First-principles data

| Formula | Case | Theory | Remark | Result |
|---|---|---|---|---|
| reaction Rh(hfac)(CO)2* → Rh(CO)2* + hfac* on Rh(211) precovered with 1.1 hfac per nm² | 1.78 nm² cell, hfac: hexafluoroacetylacetonate | harmonic transition-state theory on rev-vdW-DF2 | this method missed its lab check on clean surfaces' barriers; DFT didn't follow the whole path; may be too fast, as any rise to the separated fragments isn't counted | log10 of the forward rate constant in s⁻¹ (200 °C) -3.2; log10 of the forward rate constant in s⁻¹ (300 °C) -0.2; log10 of the forward rate constant in s⁻¹ (400 °C) 1.8; log10 of the reaction probability per collision from the gas (300 °C, if the layer doesn't block it) 0.0 |
| splitting of surface-bound AlH(CH3)2 into adsorbed Al(CH3)2 and one hydrogen adatom on the aluminum-terminated (110) face of Al3Ti precovered with 8.6 bromine atoms per square nanometer | supercell area of 1.4 nm² | harmonic transition-state theory on r2SCAN+rVV10//rev-vdW-DF2 | the same calculation in rev-vdW-DF2 missed its lab check on clean surfaces' barriers; the surface itself rearranges; the layer rearranges into a lower form than its reference; an adsorbed state may be short-lived; the layer has a lower arrangement that the search missed; counts from the reactant's rearranged layer; may include a further rebuilding of the surface; a lower path, on which other bonds change too, may exist | log10 of the forward rate constant in s⁻¹ (200 °C) 8.3; log10 of the forward rate constant in s⁻¹ (300 °C) 9.1; log10 of the forward rate constant in s⁻¹ (400 °C) 9.6 |
| splitting of surface-bound SiClI into surface-bound SiCl and one iodine adatom on the silicon/titanium-terminated (131) face of C54 TiSi2 (a-axis shortest, c-axis longest) | - | harmonic transition-state theory on RPBE//rev-vdW-DF2 | no saddle was found on the path; further bonds break past the saddle | log10 of the forward rate constant in s⁻¹ (200 °C) 13.0; log10 of the forward rate constant in s⁻¹ (300 °C) 13.1; log10 of the forward rate constant in s⁻¹ (400 °C) 13.1; log10 of the backward rate constant in s⁻¹ (300 °C, per site at unit coverages) 10.7 |
| SiHCl3* → SiHCl2* + Cl* on δ-Ni2Si(100) (b < a < c), Ni-terminated, 13.4 Si nm⁻² precoverage | supercell area of 1.05 nm² | harmonic transition-state theory on rev-vdW-DF2 | this method missed its lab check on clean surfaces' barriers | log10 of the forward rate constant in s⁻¹ (200 °C) 7.0; log10 of the forward rate constant in s⁻¹ (300 °C) 7.9; log10 of the forward rate constant in s⁻¹ (400 °C) 8.6; log10 of the reaction probability per collision from the gas (300 °C) -4.2 |
| splitting of surface-bound SiF2CH3 into surface-bound SiFCH3 and one fluorine adatom on the molybdenum/silicon-terminated (110) face of tetragonal MoSi2 | - | harmonic transition-state theory on rev-vdW-DF2 | this method missed its lab check on barriers | log10 of the forward rate constant in s⁻¹ (200 °C) 6.5; log10 of the forward rate constant in s⁻¹ (300 °C) 7.6; log10 of the forward rate constant in s⁻¹ (400 °C) 8.4; log10 of the backward rate constant in s⁻¹ (300 °C, per site at unit coverages) 11.6 |
| elementary step NH3* → NH2* + H* on the Ru(10-15) surface precovered by 2.4 Me-amd nm⁻² | 1.69 nm² cell, Me-amd: N,N'-dimethylacetamidinate | harmonic transition-state theory on optB88-vdW//rev-vdW-DF2 | the same calculation in rev-vdW-DF2 missed its lab check on clean surfaces' barriers | log10 of the forward rate constant in s⁻¹ (200 °C) 2.8; log10 of the forward rate constant in s⁻¹ (300 °C) 4.6; log10 of the forward rate constant in s⁻¹ (400 °C) 5.9; log10 of the backward rate constant in s⁻¹ (300 °C, per site at unit coverages) 0.1 |
| reaction Al(hfac)Cl2* → AlCl2* + hfac* on Al/Cu-terminated θ-CuAl2(101) | hfac: hexafluoroacetylacetonate | harmonic transition-state theory on r2SCAN+rVV10//rev-vdW-DF2 | the same calculation in rev-vdW-DF2 missed its lab check on barriers; the surface itself rearranges; DFT didn't follow the whole path | log10 of the forward rate constant in s⁻¹ (200 °C) 2.8; log10 of the forward rate constant in s⁻¹ (300 °C) 4.6; log10 of the forward rate constant in s⁻¹ (400 °C) 5.9; log10 of the backward rate constant in s⁻¹ (300 °C, per site at unit coverages) 6.5 |
| reaction NiCp2* → Ni(Cp)* + (Cp)* on Ni/Si-terminated NiSi(111) precovered with 5.2 CH3 per nm² | supercell area of 1.54 nm² | harmonic transition-state theory on r2SCAN+rVV10//rev-vdW-DF2 | the same calculation in rev-vdW-DF2 missed its lab check on clean surfaces' barriers; a lower path, on which other bonds change too, may exist; DFT didn't follow the whole path; the saddle is mainly another motion than the bond's breaking; may be too fast, as any rise to the separated fragments isn't counted | log10 of the forward rate constant in s⁻¹ (200 °C) -5.3; log10 of the forward rate constant in s⁻¹ (300 °C) -2.1; log10 of the forward rate constant in s⁻¹ (400 °C) 0.2; log10 of the reaction probability per collision from the gas (300 °C, if the layer doesn't block it) -18.6 |
| surface reaction NH* + O* → OH* + N* on the Al/Ru-terminated RuAl(110) surface | - | harmonic transition-state theory on optB88-vdW//rev-vdW-DF2 | the same calculation in rev-vdW-DF2 missed its lab check on barriers | log10 of the forward rate constant in s⁻¹ (200 °C, per site at unit coverages) -0.9; log10 of the forward rate constant in s⁻¹ (300 °C, per site at unit coverages) 1.6; log10 of the forward rate constant in s⁻¹ (400 °C, per site at unit coverages) 3.3; log10 of the backward rate constant in s⁻¹ (300 °C, per site at unit coverages) 5.1 |
| dissociation of adsorbed CH2C(O)CHCHCHCH into adsorbed CH2C(O)CHCHCHC and H on Pt(111) | - | harmonic transition-state theory on r2SCAN+rVV10//rev-vdW-DF2 | the same calculation in rev-vdW-DF2 missed its lab check on barriers | log10 of the forward rate constant in s⁻¹ (200 °C) 7.7; log10 of the forward rate constant in s⁻¹ (300 °C) 8.7; log10 of the forward rate constant in s⁻¹ (400 °C) 9.5; log10 of the backward rate constant in s⁻¹ (300 °C, per site at unit coverages) 6.3 |
| reaction Ni(EtCp)2* → Ni(EtCp)* + (EtCp)* on Al/Ni-terminated NiAl(110) precovered with 4.9 C2H5 per nm² | supercell area of 1.64 nm² | harmonic transition-state theory on RPBE//rev-vdW-DF2 | only an estimate, as no saddle converged; may be too fast, as any rise to the separated fragments isn't counted; the reactant is unbound in this method, so this means little | log10 of the forward rate constant in s⁻¹ (200 °C) -16.3; log10 of the forward rate constant in s⁻¹ (300 °C) -11.4; log10 of the forward rate constant in s⁻¹ (400 °C) -7.9 |
| elementary step N2H4* → NH2NH* + H* on F-covered Ir(111) with 7.8 preadsorbed F atoms per nm² | supercell area of 1.03 nm² | harmonic transition-state theory on optB88-vdW//rev-vdW-DF2 | the same calculation in rev-vdW-DF2 missed its lab check on clean surfaces' barriers; the barrier may be too high, as the path starts above the reactants' lowest state | log10 of the forward rate constant in s⁻¹ (200 °C) -4.2; log10 of the forward rate constant in s⁻¹ (300 °C) -1.1; log10 of the forward rate constant in s⁻¹ (400 °C) 1.0 |